clean monoclinic HfO$_{2}$(001) slab, surface O atom (bonded to 2 Hf, and to Si of the adsorbate; 0.1 Å below the adsorbate-free surface's top heavy atom; one of 2 alike) beside reacted trisilylamine (split into H8NSi3 (on Hf and O) and H (on Hf)), at a coverage of 0.95/nm² | HSE06 ΔSCF on r2SCAN+rVV10 geometries (remark: its lab check passed, but had no case like this; the surface is metastable, as it has a lower form; other products may be lower) | O 1s BE (vs. E$_{vac}$ of the adsorbate-free surface, one-point calibration to experiment): 536.56 eV | O 1s relative binding energy (substrate line set to zero): 0.52 eV
F-terminated amorphous SiO$_{2}$ (4.1 F nm⁻²), O atom (bonded to C and Hf, and to Si of the surface) of intact adsorbed Hf(OMe)4, at a coverage of 0.69/nm² | r2SCAN ΔSCF on r2SCAN+rVV10 geometries (remark: its lab check passed, but had no case like this; one small patch, and a learned potential made the glass; the surface is metastable, as it has a lower form; at best metastable, as a reacted form is lower) | O 1s BE (vs. E$_{vac}$ of the adsorbate-free surface, one-point calibration to experiment): 539.02 eV | O 1s relative binding energy (substrate line set to zero): 0.22 eV | initial-state component of the O 1s binding energy shift with respect to the substrate line: 0.51 eV | screening component of the substrate-referenced oxygen 1s binding-energy shift: -0.29 eV
hydroxylated (0001) surface of wurtzite ZnO with 5.6 bridging OH groups per nm², surface O atom (bonded to H and Zn, and to Ga of the adsorbate; donating an H bond to O; 0.6 Å above the adsorbate-free surface's top heavy atom; one of 2 alike) beside reacted GaEt3 (split into C4H10Ga (on O) and C2H5 (on Zn)), at a coverage of 0.92/nm² | HSE06 ΔSCF on r2SCAN+rVV10 geometries (remark: its lab check passed, but had no case like this; the slab has an unscreened polarization field; the slab's own field lowers the top's lines by roughly 0.2 eV against the substrate's; other products may be lower) | O 1s BE (vs. E$_{vac}$ of the adsorbate-free surface, one-point calibration to experiment): 534.41 eV | O 1s relative binding energy (substrate line set to zero): 1.30 eV